With SevenNet-0+D3(BJ) (machine-learned potential), we obtain for ordered Ge2.5Si0.5N4 (F-43m) an E_f of -0.28 eV/atom.
With PBE+D3(BJ), we obtain for NbMoS4 (R3m) an E_f of -1.08 eV/atom.
Calculations on Li2MnO3 (C2/m) with DFT (LDA) (remark: not the ground state; doubtful: it relaxed to a cell whose proportions differ from the given one's by over 8%) yield an E_f of -1.95 eV/atom.
With MACE-MPA-0 (machine-learned potential), we obtain for Zn4ZrN2As2 (P4/mmm) an E_f of -0.26 eV/atom.
Calculations on Fe5Pd (P-3m1) with DFT-r2SCAN (remark: not the ground state; doubtful: it includes the strain energy of another functional's geometry) yield an E_f of 0.15 eV/atom.
Calculations on Ag2AlGaTe4 (I-4) with PET-MAD-S 1.6 (machine-learned potential) yield an E_f of -0.40 eV/atom.
Calculations on ordered ReS1.5Se0.5 (P-3m1) with PBE+D3(BJ) yield an E_f of -0.34 eV/atom.
With DFT (LDA), we obtain for Nb4SSe7 (P3m1) (remark: doubtful: it includes the strain energy of another functional's geometry) an E_f of -0.92 eV/atom.
With DFT-r2SCAN, we obtain for Na6BiAs (P4/mmm) an E_f of -0.49 eV/atom.
With DFT-PBE, we obtain for Cu3TaSe4 (P-43m) an E_f of -0.52 eV/atom.
Calculations on a sheet of WZrTiS6 with PBE+rVV10L yield an E_f of -1.08 eV/atom.
Calculations on Ti5SnN6 (C2/m) with PET-MAD-S 1.6 (machine-learned potential) yield an E_f of -1.48 eV/atom.
Calculations on ThPt3 (Pm-3m) with DFT-PBEsol yield an E_f of -1.06 eV/atom.
Calculations on Pb2ZrTiO6 (P4/mmm) with DFT-r2SCAN yield an E_f of -2.64 eV/atom.
With MACE-MPA-0 (machine-learned potential), we obtain for SrBaDySbO6 (F-43m) an E_f of -2.82 eV/atom.
Calculations on HfTiSiGe (Pmma) with DFT-PBEsol (remark: doubtful: it includes the strain energy of another functional's geometry) yield an E_f of -0.51 eV/atom.
Calculations on Lu4HfO4Se4 (C2/m) with MACE-MPA-0 (machine-learned potential) yield an E_f of -2.78 eV/atom.
Calculations on FeAu2Ni (P4/mmm) with DFT-PBE yield an E_f of 0.10 eV/atom.
With DFT (LDA), we obtain for Mn2HfTiO6 (R3) an E_f of -2.74 eV/atom.
Calculations on 2H-SiC (P63mc) (started as wurtzite) with PET-OMat-S (machine-learned potential) yield an E_f of -0.26 eV/atom. Measurements on SiC (phase not stated) find a formation enthalpy of -15 kcal/mol (298 K).
Calculations on layered hexagonal AlN (P63/mmc) (started as P63/mmc) with PBE+D3(BJ) (remark: doubtful: it includes the strain energy of another functional's geometry) yield an E_f of -1.40 eV/atom. Experimentally, AlN (P63mc) has a formation enthalpy of -318 kJ/mol, or -1.648 eV/atom (298.15 K).
With PET-OMat-S (machine-learned potential), we obtain for GeSi14C (P3m1) an E_f of 0.14 eV/atom.
With DFT (LDA), we obtain for CrTaTe4 (P2/m) (ferromagnetically ordered) (remark: doubtful: it includes the strain energy of another functional's geometry) an E_f of -0.07 eV/atom.
With PBE+rVV10L, we obtain for Cd2SnGeO6 (R3) (remark: doubtful: it includes the strain energy of another functional's geometry) an E_f of -1.45 eV/atom.
With SevenNet-0 (machine-learned potential), we obtain for Zn3Ge3P4Cl4 (Imm2) (remark: doubtful: it relaxed to a cell whose proportions differ from the given one's by over 8%) an E_f of -0.38 eV/atom.
Calculations on AgGaSeTe (P-6m2) with DFT (LDA) (remark: doubtful: it includes the strain energy of another functional's geometry) yield an E_f of 0.01 eV/atom.
Calculations on CoNiCu (P3m1) with DFT-PBEsol yield an E_f of 0.06 eV/atom.
Calculations on Hf2ZrCN2 (C2/m) (C2/m-type ordering) with DFT-PBE yield an E_f of -1.56 eV/atom.
With DFT-r2SCAN, we obtain for TaMoN2I2 (P-6m2) (remark: doubtful: it includes the strain energy of another functional's geometry) an E_f of 0.19 eV/atom.
With DFT-r2SCAN, we obtain for MnFePt2 (I-4m2) (remark: not the ground state; doubtful: it includes the strain energy of another functional's geometry) an E_f of -0.42 eV/atom.
Calculations on SrAgCrF7 (C2) with PBE+U yield an E_f of -2.88 eV/atom.
With DFT-PBE, we obtain for Sc2CN (R-3m) an E_f of -1.03 eV/atom.